First-principles data

monoclinic HfO2 in P21/c, Ta on Hf's site next to Zr on Hf's site, charge 0, spin 1/2, about C1 symmetry / HSE / net spin on all the Hf atoms: 0.05 electrons / net spin on all the O atoms: 0.25 electrons / net spin on all the Ta atoms: 0.68 electrons / net spin on all the Zr atoms: 0.02 electrons